When tetragonal (P42/nmc) ZrO$_{2}$ with uncompensated O vacancies on 3.12% of the O sites (unstrained Zr$_{32}$O$_{62}$ supercell) is calculated with r2SCAN+rVV10, the density is 6.069 g/cm³ and the effective polar phonon frequency is 214 cm-1.